Simulation summary

amorphous InGaZnO4, Zn atom (neighbours O at 1.91, 1.93, 2.09, 2.14 and 2.35 Å; nearest metal In at 2.96 Å; 2.59 Å from the defect) at interstitial H (charge +1; as a hydroxyl; nearest metals Zn at 2.4 Å, Zn at 2.5 Å, Zn at 2.6 Å, In at 2.7 Å and Zn at 2.9 Å) by r2SCAN ΔSCF (remark: not checked against measurements; a learned potential made the glass; includes a lasting rearrangement of the glass; without the cell's charged background, about 0.2 eV higher per unit of positive charge) -> EB(Zn 2p) − ⟨EB(Zn 2p, defect-free film)⟩ -0.36 eV
Mo3Si (Pm-3n), free-standing 0.78 nm thick (110) film, 9 atomic layers, both faces Si-terminated, 300 K, current along [001], by projection on atomic spheres by DFT (r2SCAN) -> fraction of the ballistic conductance carried by layer 1 from the top (Si) 2.4 %, fraction of the ballistic conductance carried by layer 2 from the top (Mo) 18.6 %, fraction of the ballistic conductance carried by layer 3 from the top (Mo) 16.7 %, fraction of the ballistic conductance carried by layer 4 from the top (Mo) 11.7 %, fraction of the ballistic conductance carried by layer 5 from the top (Si) 1.1 %
EtSH adsorbed on bare Ge(100), with buckled dimers (p(2×2)), not dissociated, surface concentration 0.78E14 cm-2 by rev-vdW-DF2//r2SCAN+rVV10 (remark: the same calculation in r2SCAN+rVV10 missed its lab check) -> adsorption energy, defined as E(adsorbate/surface) − E(surface) − E(free adsorbate) -0.98 eV
TiN(001)/a-HfO2/TiN(001) MIM structure with 5.2 added oxygen atoms per nm², O atom (bonded to 1 Si at 1.66 Å and 2 Hf at 2.09 to 2.17 Å; bonded to the added Si; 3.9 Å into the amorphous HfO2 from the electrode's outer plane) at Si on Hf's site (3.1 Å into the amorphous HfO2 from the electrode's outer plane) in a stack by r2SCAN ΔSCF (remark: atoms' shifts narrowly missed their lab check; one small model of the interface; the stack has a lower, rebuilt form; the shift's zero is unsure by a few tenths of an eV) -> O 1s BE shift (reference: mean peak position in defect-free amorphous HfO2, 3–5.5 Å from the metal) 0.34 eV
Si adatom on the mixed Ni/Si-terminated NiSi(010) surface (MnP structure), ideal, unreconstructed surface by PBEsol + transition-state theory with r2SCAN vibrations (remark: the same calculation in r2SCAN missed its lab check on pure metals' adatoms; its lowest form is Si on Ni's site plus Ni adatom; this ideal face wouldn't be stable in equilibrium) -> log10 of the defect diffusivity along [100] in cm²/s at 300 °C -9.0
Ru (ruthenium metal) (P6_3/mmc, No. 194), Ti diffusion by exchange with a vacancy, Ru-site substitutional–vacancy pair, vacancy also on the Ru site by DFT (r2SCAN) -> Bader charge of Ti in the lowest-energy configuration 1.45 e, Ti magnetic moment in the lowest-energy configuration 0.0 Bohr magnetons, ΔV_rel (ground state) -2.3 Å^3, shortest Ti–Ru interatomic distance in the most stable configuration 2.61 Å
one titanium atom incorporated on the ruthenium sublattice of RuAl at 4.2 Å below the Al/Ru-terminated (110) face by rev-vdW-DF2 (remark: this method missed its lab check on pure metals) -> substitution energy of Ti for Ru relative to bulk Ti and bulk Ru -0.06 eV
gas-phase dissociative ionization e⁻ + i-C3F7I → i-C3F7⁺ + I + 2 e⁻, parent molecule: heptafluoro-2-iodopropane by B2GP-PLYP-D3(BJ)//ωB97X-D3(BJ) (remark: this method's mean absolute error is over its lab check's limit) -> minimum energy thermochemically required for the reaction at 0 K 12.12 eV
Al2O3 (aluminium oxide) (R-3c, No. 167), corundum structure, (01-12)[01-1-1] shear, all other stress components relaxed by DFT (r2SCAN) -> shear stress (true) at 21% applied shear strain 35.3 GPa, shear stress (true) at 24.5% applied shear strain 38.9 GPa, shear stress (true) at 28% applied shear strain 37.5 GPa
Ti2N (dititanium nitride) (P4_2/mnm, No. 136), interstitial Mo by DFT (r2SCAN) (remark: not checked against measurements; a lower, disordered structure isn't counted) -> dissolution energy of Mo, referenced to bulk Mo 6.09 eV
the gas-phase dissociative electron attachment e⁻ + CuCp(C2Me2) → CuCp⁻ + MeC≡CMe, C2Me2: 2-butyne by PBE0-D3(BJ)//ωB97X-D3(BJ) (remark: not checked against measurements; a structure keeps a stray imaginary mode) -> minimum energy thermochemically required for the reaction at 0 K 0.88 eV
Ir substituting for Al at the asymmetric 52.2° grain boundary (3 -4 0)/(2 -11 10) (Σ75) in CsCl-type IrAl, lowest arrangement found, 5.95 antisite atoms per nm² by r2SCAN + Landauer transport (remark: this method missed its lab check on pure metals' clean boundaries; may not be converged) -> ASR (area-specific resistance) 9.20 fΩ m², R̄ (incident from (3 -4 0) grain) 73.8 %, R̄ (incident from (2 -11 10) grain) 74.1 %, Landauer conductance per unit area 0.08043 ×10¹⁵ S/m²
zincite (zinc(II) oxide), Zn-site Cu next to a vacant Zn site, charge +1, spin 2, about C1 symmetry, nucleus: O with 1 Cu at 1.90 Å and 3 Zn at 2.01 to 2.03 Å, 1.9 Å from the atom with the most spin, mean of 2 alike by hybrid DFT (HSE06) (remark: the ground state is unsure; sensitive to the k-mesh) -> site-projected net spin of p character (PAW sphere) 0.190 electrons
freestanding ZrO2 membrane with (010) faces and 6 cation layers, derived from the monoclinic P21/c polymorph, with 2 adsorbed H2O per face in a 27 Å² surface unit cell by r2SCAN+rVV10 (remark: not checked against measurements; sensitive to the arrangement of H) -> mean cation–anion bond length in cation layer 1 (numbered from the higher-vacuum-level side) 2.145 Å, mean cation–anion bond length in cation layer 2 (numbered from the higher-vacuum-level side) 2.146 Å, mean cation–anion bond length in cation layer 3 (numbered from the higher-vacuum-level side) 2.144 Å, mean cation–anion bond length in cation layer 4 (numbered from the higher-vacuum-level side) 2.144 Å, mean cation–anion bond length in cation layer 5 (numbered from the higher-vacuum-level side) 2.145 Å, mean cation–anion bond length in cation layer 6 (numbered from the higher-vacuum-level side) 2.141 Å
gaseous SnFBr2, name: dibromofluorotin by ωB97M-V without VV10//ωB97X-D3(BJ) -> permanent dipole moment (PDM) 2.29 D
gas-phase reaction ZrI4 + NH3 → ZrI3(NH2) + HI by transition-state theory on r2SCAN-D4//PBE0-D3(BJ) (remark: not checked against measurements; the saddle lies below the separated products; the barrier from the reactants' complex may be much higher) -> common logarithm of the pseudo-unimolecular rate constant in s⁻¹ at 200 °C with the co-reactant at 100 Pa -3.5, common logarithm of the pseudo-unimolecular rate constant in s⁻¹ at 300 °C with the co-reactant at 100 Pa -2.3, common logarithm of the pseudo-unimolecular rate constant in s⁻¹ at 400 °C with the co-reactant at 100 Pa -1.4
diamond(100)(2×1) + 23.7 F/nm², adsorbed on the bare symmetric-dimer surface, 1.01 nm² supercell by r2SCAN+rVV10 (remark: a rebuilt layer, which a real surface needn't reach; r2SCAN+rVV10's magnetism here may be an artefact) -> Q_Bader (mean) of added F bound to 1 C -0.65 e, d_F-C (avg.), added F bound to 1 C 1.346 Å
the gas-phase reaction HfEt3 → HfEt2 + Et by a collision-limit estimate on ωB97M-V//PBE0-D3(BJ) (remark: not checked against measurements) -> upper-bound log10 k(p→∞) at 200 °C, with k in s⁻¹ -10.6, upper-bound log10 k(p→∞) at 300 °C, with k in s⁻¹ -5.4, upper-bound log10 k(p→∞) at 400 °C, with k in s⁻¹ -1.7
the aqueous cleavage of the Si-Ge bond of SiH2(OH)-Ge(SiH3)3 (a cluster model of SiGe) by HF, 3 further explicit waters, etchant at 1 mol/L, associative path by ωB97M-V/SMD//B3LYP-D4 (remark: this method missed its lab check; ωB97M-V's barriers for Ge and SiGe are far above those from measured etch rates) -> largest free energy barrier at 25 °C measured from the reactants or any preceding minimum 53.2 kJ/mol, common logarithm of the transition-state theory (TST) rate per bond per second in 1 molar etchant at 25 °C 3.5, log10 of the dilute-limit bimolecular TST rate constant per bond in M⁻¹ s⁻¹ at 25 °C 3.5
silicon substituted for ruthenium in a stack of amorphous SiO2 sandwiched between Ru(0001) electrodes with 1.1 extra oxygen atoms per square nanometer, outermost electrode layer at interface 1, site coordinated by 1 O + 9 Ru, 10.5×10¹³ cm⁻² by hybrid DFT (HSE06) (remark: one site in one model; run without spin) -> net Bader charge of the Si atom 0.39 e
clean TiO2(110) (rutile), etch step CH3Cl(g) → CH3 (on 1 O) + Cl (on 1 Ti) (CH3Cl breaking its C-Cl bond), 1.15 nm² supercell by ωB97M-V//r2SCAN+rVV10 (remark: not checked against measurements; sensitive to the slab's thickness) -> reaction barrier with respect to the adsorbed reactant 1.91 eV, apparent activation barrier relative to the separated reactants 1.20 eV, barrier height for the reverse reaction 2.60 eV, overall barrier (largest rise from any state to a later one) 1.91 eV
otherwise H-covered 4H-SiC(000-1) with bilayer steps, reaction Al(CH3)3(g) → Al(CH3)2* + CH3* (dissociative adsorption) at two neighbouring atoms of a step's edge (bare Si and bare Si), 2.62 nm² cell by r2SCAN+rVV10 (remark: this method missed its lab check on barriers; a spin crossing wasn't calculated; no saddle was found) -> energy barrier measured from the start of the path 0.00 eV
uncovered (111) face of iridium, intact adsorbed CF, at a coverage of 0.98/nm² by r2SCAN on r2SCAN+rVV10 geometries -> work function (WF) of the surface with the adsorbed species 5.65 eV
ZnCu (Pm-3m, No. 221), glide by [001] on the (100) slip plane by RPBE on r2SCAN geometries (remark: not checked against measurements) -> unstable stacking energy, atoms relaxed only perpendicular to the fault plane 876 mJ/m²
beta-Si3N4 (P63/m), C on Si's site next to interstitial H, charge -3, C1 symmetry by PBEsol at r2SCAN's lattice (remark: further local modes may be missing) -> C–H bond length at the defect 1.088 Å
amorphous multicomponent oxide with In, Ga and Zn cations in a mole ratio of 2:2:1, O atom (bonded to 1 In, 2 Ga and 1 Zn; 3.84 Å from the defect) at interstitial H (charge -1; as H on metal; nearest metals In at 1.9 Å, In at 2.0 Å, Ga at 2.8 Å, Ga at 3.0 Å and In at 3.3 Å) by DFT (r2SCAN) (remark: such values missed their lab check; a learned potential made the glass; usually not the lowest form at this charge) -> ¹⁷O quadrupole coupling constant (C_Q) 3.17 MHz, electric field gradient asymmetry parameter 0.43
elementary step CH2OH* + * → CH2* + OH* on Mo(110) by rev-vdW-DF2 (remark: this method missed its lab check) -> transition-state energy relative to the adsorbed reactant 0.21 eV
elementary step CHCC* + * → CH* + C2* on W(110) by r2SCAN+rVV10//rev-vdW-DF2 (remark: the same calculation in rev-vdW-DF2 missed its lab check) -> transition-state energy relative to the adsorbed reactant 0.34 eV
polar o-phase (Pca21) HfO2 (001) film with 6 layers of metal ions and vacuum on both sides, polar axis: c, biaxial strain: -1.5%, adsorbates: none, face labels: by as-cut polarization by one-shot HSE06 on r2SCAN+rVV10 orbitals and geometries (remark: not checked against measurements; the film left that phase as it relaxed, and what it became depends on the search; the k-mesh can miss a band edge) -> ionization potential E_vac − E_VBM at the positively polarized surface 8.36 eV, ionisation energy at the polarisation's negative face 8.36 eV, EA (positive polar face) 2.91 eV, electron affinity (negative polarization face) 2.91 eV, computed energy band gap (counting any surface states) 5.44 eV
conversion of H2O and Si(OH)(GeH3)(SiH3)2 to Si(OH)2(GeH3)(SiH3) and SiH4 in an aqueous medium, pure water as a continuum only, non-dissociated solutes at 1 mol/L by r2SCAN-D4/SMD//B3LYP-D4 (remark: checked against only a few measurements) -> free-energy change ΔG from reactants to products at 25 °C -93.1 kJ/mol
gaseous HfCl(OMe)2, name: chlorodimethoxohafnium by binary-encounter-Bethe (BEB) theory on Hartree-Fock orbitals with an ωB97M-V threshold (remark: not checked against measurements; Hartree-Fock's electronic state may differ from DFT's) -> kiz (Maxwellian, Te = 2 eV) 8e-16 m³/s, kiz (Maxwellian, Te = 3 eV) 4.4e-15 m³/s, kiz (Maxwellian, Te = 5 eV) 2.3e-14 m³/s, kiz (Maxwellian, Te = 10 eV) 1.1e-13 m³/s
NbAs (I41md), free-standing 0.81 nm diameter [100] nanowire, 10 atoms per repeat, as Nb5As5, 300 K, current along the wire by PBEsol on rescaled r2SCAN geometries (remark: not checked against measurements; very sensitive to the Fermi level) -> ballistic conductance at E − EF = -0.2 eV 3.04 G₀, ballistic conductance at E − EF = -0.1 eV 2.05 G₀, ballistic conductance at E − EF = +0.1 eV 3.73 G₀, ballistic conductance at E − EF = +0.2 eV 3.98 G₀